First-principles data

When a neutral Cl vacancy in InSbCl6 (P312) (24-atom cell) is calculated with PBEsol+D3(BJ), the total magnetization of the cell is 0.999 μ_B and the maximum atom-resolved spin moment is 0.287 μ_B.
We ran EV93 on neutral interstitial hydrogen (Hᵢ) in Cs₂LiMnH₆ (P3̄, No. 147) (30-atom simulation cell) and found that its total magnetization of the cell is 5.001 μ_B and its maximum atom-resolved spin moment is 2.051 μ_B.
When a neutral Li interstitial in Cu2Ti3O8 (C2/m) (26-atom cell) is calculated with M08-SO (remark: not the ground state), the total magnetization of the cell is 3 μ_B and the maximum atom-resolved spin moment is 0.844 μ_B.
We ran PBEsol+U on scandium replacing erbium (Sc_Er) in Cs₂NaErCl₆ (Fm3̄m, No. 225) (1 out of 4) and found that its total magnetization of the cell is 9.032 μ_B and its maximum atom-resolved spin moment is 2.939 μ_B.
When tellurium replacing chlorine (Te_Cl) (site 2 of 3) in Cs₅Nb₂S₄Cl₉ (Immm, No. 71) (1 out of 18) is calculated with r2SCAN+D3(BJ), the total magnetization of the cell is 1 μ_B and the maximum atom-resolved spin moment is 0.348 μ_B.
When strontium replacing yttrium (Sr_Y) in Y₂WO₆ (P4₂/mnm, No. 136) (1 out of 8) is calculated with WC (remark: doubtful), the total magnetization of the cell is 0.120 μ_B and the maximum atom-resolved spin moment is 0.019 μ_B.
When the neutral scandium vacancy (Vac_Sc) (site 1 of 2) in Sc₂ZnVO₆ (P1, No. 1) (30-atom simulation cell) is calculated with r2SCAN, the total magnetization of the cell is 0.000 μ_B and the maximum atom-resolved spin moment is 0.000 μ_B.
We ran PBEsol on gallium replacing iron (Ga_Fe) in a sheet of Fe₂NiTe₂ (1 out of 8) (remark: doubtful) and found that its total magnetization of the cell is 16.52 μ_B.
When silicon replacing aluminum (Si_Al) (site 1 of 2) in LiHAlPO₅ (P1̄, No. 2) (1 out of 4) is calculated with LDA, the total magnetization of the cell is 0.917 μ_B and the maximum atom-resolved spin moment is 0.326 μ_B.
When arsenic replacing germanium (As_Ge) in Sr₃GeO (Imma, No. 74) (1 out of 8) is calculated with SCAN+rVV10 (remark: doubtful), the total magnetization of the cell is 0.500 μ_B and the maximum atom-resolved spin moment is 0.023 μ_B.
When a neutral F vacancy (site 1 of 2) in Cs5F4Cl (C2/m) (30-atom cell) is calculated with PBEsol, the total magnetization of the cell is 1 μ_B and the maximum atom-resolved spin moment is 0.023 μ_B.
We ran mBJ on bismuth replacing tin (Bi_Sn) in Zn₂SnSiN₄ (I4̄, No. 82) (1 out of 5) and found that its total magnetization of the cell is 1 μ_B and its maximum atom-resolved spin moment is 0.192 μ_B.
When the neutral oxygen vacancy (V_O) (site 2 of 4) in FeAsO₄ (P1̄, No. 2) (36-atom simulation cell) is calculated with PBEsol, the total magnetization of the cell is 0.000 μ_B and the maximum atom-resolved spin moment is 3.734 μ_B.
When scandium replacing nickel (Sc_Ni) in ilmenite NiTiO₃ (12.5% Sc doping) is calculated with PBEsol (remark: not the ground state), the total magnetization of the cell is 13 μ_B and the maximum atom-resolved spin moment is 1.463 μ_B.
We ran PBEsol on a neutral H interstitial in Rb2MnF5 (P4/mmm) (32-atom cell) (remark: doubtful) and found that its total magnetization of the cell is 0.006 μ_B and its maximum atom-resolved spin moment is 3.679 μ_B.
We ran PBEsol+D3(BJ) on zinc replacing gold (Zn_Au) in Ba₅Au₂O₈ (I4/mmm, No. 139) (1 out of 4) and found that its total magnetization of the cell is 0.991 μ_B and its maximum atom-resolved spin moment is 0.207 μ_B.
We ran r2SCAN+rVV10 on neutral interstitial chlorine (Clᵢ) in PbCl₂ (Fm3̄m, No. 225) (24-atom simulation cell) and found that its total magnetization of the cell is 1 μ_B and its maximum atom-resolved spin moment is 0.399 μ_B.
We ran r2SCAN on the neutral oxygen vacancy (V_O) (next to 1 Co and 1 Te) in Ba₂La₂CoTe₂O₁₂ (R3̄, No. 148) (38-atom simulation cell) and found that its total magnetization of the cell is 6 μ_B and its maximum atom-resolved spin moment is 2.627 μ_B.
When a neutral La interstitial in NaSrLaBr6 (P3) (27-atom cell) is calculated with LDA (remark: doubtful: the moment doesn't fit the electron count, so bands are partly filled on this k-mesh), the total magnetization of the cell is 1.25 μ_B and the maximum atom-resolved spin moment is 0.250 μ_B.
When P substituting for Se (site 1 of 4) in YSeF (P21/m) (12.5% P) is calculated with GAM (remark: doubtful: the moment doesn't fit the electron count, so bands are partly filled on this k-mesh), the total magnetization of the cell is 0.601 μ_B and the maximum atom-resolved spin moment is 0.202 μ_B.
When Pb substituting for Ni in NiTa2O6 (P42/mnm) (1 in 4) is calculated with PBEsol, the total magnetization of the cell is 6 μ_B and the maximum atom-resolved spin moment is 1.571 μ_B.
We ran LDA on the neutral fluorine vacancy (V_F) in AgF₂H (R3̄m, No. 166) (32-atom simulation cell) (remark: doubtful) and found that its total magnetization of the cell is 0.080 μ_B and its maximum atom-resolved spin moment is 0.021 μ_B.
When Mg substituting for Pb in α-PbO2 (Pbcn) (12.5% Mg) is calculated with PBEsol+SOC, the total magnetization of the cell is 2.031 μ_B, the maximum atom-resolved spin moment is 0.395 μ_B and the magnitude of the largest atomic orbital magnetic moment is 0.003 μ_B.
When phosphorus replacing selenium (P_Se) (site 1 of 2) in ordered MoS₁.₅Se₀.₅ (R3m, No. 160) (1 out of 6) is calculated with LDA (remark: doubtful), the total magnetization of the cell is 0.000 μ_B and the maximum atom-resolved spin moment is 0.000 μ_B.
When F substituting for O (site 3 of 4) in Li2CrO4 (R-3) (1 in 24) is calculated with r2SCAN, the total magnetization of the cell is 1 μ_B and the maximum atom-resolved spin moment is 0.791 μ_B.
When the neutral antimony vacancy (V_Sb) (6-fold site) in BiSbSTe₂ (P1, No. 1) (30-atom simulation cell) is calculated with r2SCAN+D4 (remark: doubtful: the moment doesn't fit the electron count, so bands are partly filled on this k-mesh), the total magnetization of the cell is 1.658 μ_B and the maximum atom-resolved spin moment is 0.230 μ_B.
We ran PBEsol on bismuth replacing tellurium (Bi_Te) in CdAlSbTe (R3m, No. 160) (1 out of 7) (remark: doubtful) and found that its total magnetization of the cell is 0.357 μ_B and its maximum atom-resolved spin moment is 0.059 μ_B.
We ran AM05 on a neutral Cs vacancy (site 2 of 3) in Cs3RbTe2 (P-4m2) (24-atom cell) and found that its total magnetization of the cell is 0.999 μ_B and its maximum atom-resolved spin moment is 0.081 μ_B.
When the neutral magnesium vacancy (V_Mg) in ordered Mg₀.₂₅Zn₀.₇₅Se (P4̄3m, No. 215) (32-atom simulation cell) is calculated with TM (remark: doubtful: the moment doesn't fit the electron count, so bands are partly filled on this k-mesh), the total magnetization of the cell is 0.888 μ_B and the maximum atom-resolved spin moment is 0.098 μ_B.
We ran PBEsol on the neutral oxygen vacancy (V_O) in Ca₃CoMnO₆ (R3̄c, No. 167) (44-atom simulation cell) and found that its total magnetization of the cell is 24 μ_B and its maximum atom-resolved spin moment is 2.863 μ_B.
When indium replacing vanadium (In_V) in 1T-VSe₂ (1 out of 9) is calculated with rMS-RPBEl (remark: doubtful), the total magnetization of the cell is 8.175 μ_B and the maximum atom-resolved spin moment is 1.687 μ_B.
We ran OFR2 on a neutral magnesium-on-molybdenum antisite (Mg_Mo) in Mg₃MoO₆ (R3, No. 146) (70-atom simulation cell) and found that its total magnetization of the cell is 4 μ_B and its maximum atom-resolved spin moment is 0.442 μ_B.